DFT results

At the r²SCAN level, BiPt14Si20 (No. 1) (distant dopant pair) shows a shortest distance between the two Bi atoms of 4.643 Å.